## clean W(110), diethyl disulfide adsorbed, 1.13 nm² cell
r2SCAN+rVV10 results
remark: a lower, reacted state exists
Δμ_z of the cell on adsorption, with z along the outward normal and positive meaning positive end outward: 0.43 e Å
adsorbate-induced work function shift: -0.68 eV
ΔZPE for adsorption: -0.05 eV
ΔS_ads (harmonic, 250 °C, 1 bar): -184 J/(mol K)

## aqueous [WOF2(OH)(H2O)2], distorted octahedral, doublet
ωB97M-V/SMD//B3LYP-D4 with no outer waters results
energy of the highest occupied molecular orbital: -7.973 eV
E(LUMO) (may correspond to a diffuse state): 0.634 eV
continuum solvation energy: -199.3 kJ/mol
total dipole moment: 15.98 D

## Mo(C6H6)(CO)2 adsorbed on Mo(110)
rev-vdW-DF2 results
q_Bader(ads): -1.94 e
ΔΦ (after minus before adsorption) at one adsorbate per 1.75 nm²: -0.66 eV
ω_max of the adsorbate (harmonic): 3120 1/cm

## the gas-phase dissociative ionization e⁻ + Mo(CO) → Mo + CO⁺ + 2 e⁻
PBE0-D3(BJ)//ωB97X-D3(BJ) results
remark: not checked against measurements
thermochemical threshold E_th(0 K): 14.55 eV

## Mg-Ta co-doped wurtzite AlN with 33.3% Mg and 16.7% Ta on the cation sites, stress-free, one quasi-random Al24Mg16Ta8N48 cell, single domain
r2SCAN+rVV10 results
remark: not checked against measurements; functionals disagree widely
e33 piezoelectric coefficient: 3.06 C/m²

## (101) surface of α-cristobalite SiO2 with a single-silanol density of 4.9 nm⁻², C atom (in a molecule with no bond to the surface; bonded to 2 H, N and C) of intact adsorbed (3-aminopropyl)triethoxysilane, coverage 0.61 per nm²
r2SCAN on r2SCAN+rVV10 geometries results
atoms-in-molecules (AIM) charge on C in the ground state: 0.38 e
Bader charge on C in the core-hole state, including the charge of the hole: -0.73 e
extra electrons in the adsorbate's Bader volumes with the core hole relative to the ground state (overestimate of charge transfer): 0.07

## C2H6 on Si(100)-(2×1) where every dimer carries one OH on one atom and one H on the other, the OH always on the same side of the row, coverage 0.85 per nm², intact
r2SCAN+rVV10 results
minimum non-bonding separation of adsorbate C from surface H: 2.40 angstrom
largest change in d(C–H) from the free to the adsorbed molecule: 0.003 angstrom
largest change in C–C bond distance upon adsorption: 0.000 angstrom

## EtSH adsorbed on bare hexagonal La2O3(0001), coverage 0.83 per nm², intact
r2SCAN+rVV10 results
remark: not checked against measurements; at best metastable, as a reacted form is lower in r2SCAN+rVV10
E_ads (negative for stable adsorption): -0.61 eV

## Langmuir–Hinshelwood step AlI3* + Ti(N(CH3)2)2Cl2* → AlClI3* + Ti(N(CH3)2)2Cl* on the Al-terminated Al3Ti(110) facet
rev-vdW-DF2 results
remark: this method puts whole depositions too far uphill; a bond is so stretched that an adsorbate may be little more than its pieces
reaction energy with each species adsorbed separately: 0.76 eV

## dissociation of WCl3Br⁻ into WCl3 and Br⁻ in the gas phase
ωB97M-V//ωB97X-D3(BJ) results
remark: not checked against measurements
ΔE of dissociation at 0 K: 2.21 eV

## CH3C* → CH2C* + H* on Ru(10-15)
optB88-vdW//rev-vdW-DF2 results
remark: the same calculation in rev-vdW-DF2 missed its lab check
forward barrier E_a,fwd, referenced to the adsorbed reactant: 0.46 eV

## LaIr2Ge2 (No. 129), r2SCAN structure
LAK + Boltzmann transport with a constant mean free path results
remark: not checked against measurements
transverse Lorentz-force magnetoresistance Δρ/ρ (mean over three axes, B × MFP = 100 T nm): 0.88 %
transverse Lorentz-force magnetoresistance Δρ/ρ (mean over three axes, B × MFP = 1000 T nm): 39 %
orbital Δρ/ρ (B ∥ I, three-axis average, Bℓ = 100 T nm): 0.26 %
orbital Δρ/ρ (B ∥ I, three-axis average, Bℓ = 1000 T nm): 5.5 %

## indium gallium zinc oxide (No. 160), platinum substitutional on zinc (Pt(Zn))
r2SCAN results
d_NN(Pt–O) at q = +3: 1.92 angstrom
Pt dopant offset from the lattice site at q = +3: 0.22 angstrom
d_NN(Pt–O) at q = +2: 1.99 angstrom
Pt dopant offset from the lattice site at q = +2: 0.17 angstrom
d_NN(Pt–O) at q = +1: 2.04 angstrom
Pt dopant offset from the lattice site at q = +1: 0.33 angstrom

## organosilicate glass (SiCOH) with two methyl groups to three Si (modelled as Si27C18O45H54), reaction Si-CH3 + HCl → Si-Cl + CH4 of one molecule with one Si-CH3 bond, at one 1.85 Å bond picked for a low product, with the attacked Si bonded to 3 O and 1 C, and the leaving C to 3 H and 1 Si at angles of 111°, 111° and 111° to the bond, before the molecule comes
r2SCAN+rVV10 results
remark: the glass is a bond-switching model
Bader charge on Si at the site of attack: 3.16 e
Bader charge of the leaving carbon: -0.72 e

## gas-phase reaction ScCp2(iPr) → ScCp2 + iPr
PBE0-D3(BJ) results
r(Sc-C), leaving ligand, reactant geometry: 2.221 angstrom
total Mayer-Wiberg bond order to the leaving ligand: 0.68
relaxed stretching force constant of the bond being broken: 146 N/m
QTAIM charge of the leaving ligand in the reactant: -0.57 e
unrelaxed electronic dissociation energy: 284 kJ/mol

## an extra Sc atom in amorphous InGaZnO4, charge +3, Fermi level at mid-gap, mean over cells' lowest sites
PBEsol on r2SCAN geometries results
remark: not checked against measurements; a learned potential made the glass
incorporation energy with respect to bulk Sc: -7.86 eV
E_sol (ref. free Sc atom): -12.39 eV

## Br atom loss from gaseous IrBr2 to form IrBr
CCSD(T)//ωB97X-D3(BJ) results
remark: not checked against measurements; includes a large, rough spin-orbit shift
0 K bond dissociation energy: 3.41 eV

## bilayer α-In2Se3 with oppositely polarized layers (tetrahedral sides outward) in AbBcA BaCcB registry, at -4% biaxial strain, sites lettered from the bottom, anions in capitals
rev-vdW-DF2 results
remark: not checked against measurements; a layer's own planes slip at some shifts, so it may keep its form only by symmetry
valence band edge E_v relative to the vacuum above the top surface: -4.927 eV
CBM energy referenced to the top-surface vacuum level: -4.442 eV

## the aqueous cleavage of the Si-N bond of Si(OH)2-NH in the ring Si(OH)2NH(SiH2NH) (a cluster model of silicon nitride) by water (helped by H3PO4), 3 further explicit waters, etchant at 1 mol/L, associative path
B3LYP-D4/C-PCM results
remark: this method missed its lab check; ωB97M-V's Si-N barriers are far below those from measured etch rates
rise in G at 25 °C evaluated between the same two points as the ωB97M-V barrier: 5.1 kJ/mol

## Pd3P (No. 62), r2SCAN structure, axes c < a < b
HSE06 results
a-axis ρ₀λ figure of merit in the constant-mean-free-path approximation: 16.0 ×10⁻¹⁶ Ω m²
ρλ along the b axis at constant λ: 19.6 ×10⁻¹⁶ Ω m²
ρ₀λ product along c (constant mean free path approximation): 17.3 ×10⁻¹⁶ Ω m²
resistivity scaling figure of merit ρλ (constant-λ approximation, from orientation-averaged σ): 17.5 ×10⁻¹⁶ Ω m²

## wurtzite-structure (B4) CoO(0001) with 5.7 bridging OH per nm², standing in for the native oxide of cobalt, reaction [C6H6N]* + Hf(NMe2)4 → NMe2* + [C6H6N]Hf(NMe2)3 (Hf(NMe2)4 = tetrakis(dimethylamido)hafnium) at a full inhibitor layer of aniline (bound by aniline + OH* → C6H6N* + H2O; 3.6 per nm²), less one molecule per cell,, 1.40 nm² cell, gas at 10 Pa
transition-state theory on rev-vdW-DF2//r2SCAN+rVV10 results
remark: not checked against measurements; a higher saddle may lie on the way; from a constrained structure, not a true saddle; in the adsorbed product the ligand only bridges to the surface; the products lie above the transition state; the top may be a constrained point on the way into the layer; this method nearly closes the oxide's gap; with estimated vibrations
log10(r_net / s⁻¹) per site at 150 °C, competing reactions neglected: -1.1
log10(r_net / s⁻¹) per site at 250 °C, competing reactions neglected: -1.9
log10(r_net / s⁻¹) per site at 350 °C, competing reactions neglected: -2.4

## sphalerite-type ZnO with Mg occupying 75% of the cation sublattice, stress-free, one quasi-random Mg36Zn12O48 cell
PBEsol results
remark: not checked against measurements
lattice constant a: 4.564 angstrom

## rhodium metal, copper–vacancy pair (Cu(Rh)–V(Rh)), in the lowest form on its migration path
r2SCAN results
remark: a rival form or path lies close; the same calculation in PBEsol missed its lab check
algebraically smallest eigenvalue of P_ij, the elastic dipole tensor (positive if the crystal expands): -11.5 eV
median of the three elastic dipole tensor eigenvalues (positive when the crystal tends to expand): -11.0 eV
maximum eigenvalue of the elastic dipole tensor P_ij (positive = expansive): -10.3 eV

## clean Ir(111), Cl atom (bonded to Ti, and to Ir of the surface; one of 3 alike) of intact adsorbed TiCl4, coverage 0.98 per nm²
r2SCAN on r2SCAN+rVV10 geometries results
atoms-in-molecules (AIM) charge on Cl in the ground state: -0.48 e
Bader charge on Cl in the core-hole state, including the charge of the hole: 0.00 e
extra electrons in the adsorbate's Bader volumes with the core hole relative to the ground state (overestimate of charge transfer): 0.63
initial-state Cl 2p3/2 CLS range over like atoms (max − min): 0.15 eV

## C36 Laves phase TiCr2, r2SCAN structure
PBEsol results
ballistic conductance per unit area across the (0001) plane: 0.421 ×10¹⁵ S/m²
ballistic conductance per unit area across the (10-10) plane: 0.467 ×10¹⁵ S/m²
ballistic conductance per unit area across the (11-20) plane: 0.472 ×10¹⁵ S/m²
ballistic conductance per unit area across the (10-11) plane: 0.473 ×10¹⁵ S/m²

## OH- and NH-terminated β-Si3N4(0001) (6.0 OH/nm², 6.0 NH/nm²), reaction Ru(dmbd)(CO)3 → Ru(dmbd)(CO)2* + CO (Ru(dmbd)(CO)3 = tricarbonyl(2,3-dimethylbutadiene)ruthenium), 1.50 nm² cell
r2SCAN+rVV10 results
remark: the slab has a lower form
transition-state Bader charge of the reacting O atom: -1.48 e
transition-state Bader charge of the reacting Ru atom: 0.85 e
transition-state Bader charge of the reacting C atom: 1.11 e

## [Co(HO2)2(H2O)3](aq), trigonal bipyramidal, quartet, ligand bound by 2 O, protonated at O ×2; ligand, in any protonation state: peroxide
B3LYP-D4/C-PCM with no outer waters results
highest vibrational wavenumber in the harmonic approximation: 3831 1/cm

## trigonal yttrium oxyfluoride, interstitial ruthenium atom (Ru(i))
HSE06 results
remark: a lower state may be missing; less sure for a partly filled d or f shell; the carriers may be the host's own; a charge may not be stable; the host's gap may be too narrow; this method missed its lab check
transition level (+4/+3) above E_v: 0.60 eV
transition level (+4/+3) below E_c: 6.03 eV

## initially clean (100) surface of NiO after 0.7 O per nm² have each been replaced by 2 Cl, reaction O(surface) + Cl2(g) → 2 Cl(surface) + 1/2 O2(g), 1.38 nm² cell
r2SCAN+rVV10 results
remark: not checked against measurements
mean energy change of the reaction on going from zero to this coverage: -0.74 eV

## transition state of the gas-phase protolysis Rh(Me-amd)(CO)2 + CH3OH → Rh(CH3O)(CO)2 + HMe-amd, singlet path; HMe-amd: N,N'-dimethylacetamidine, Me-amd: N,N'-dimethylacetamidinate
ωB97X-D3(BJ) results
r(H–N) for the bond being formed: 1.78 angstrom
MBO(H···N) for the bond being formed: 0.06

## amorphous indium-gallium oxide (1:2 In:Ga), O atom (bonded to 3 Ga at 1.91 to 1.93 Å), defect-free, quenched sample 2
HSE06 on r2SCAN geometries results
remark: such values missed their lab check; a learned potential made the glass
¹⁷O quadrupole coupling C_Q (eQV_zz/h): 5.81 MHz

## Al(CH3CH(CH2)CH3)(CH3)* → Al(CH3)* + CH3CH(CH2)CH3* on the Al-terminated γ-TiAl(110) surface
r2SCAN+rVV10//rev-vdW-DF2 results
remark: this method puts whole depositions too far uphill; the slab's lower magnetic state isn't used
reaction energy with each species adsorbed separately: 0.01 eV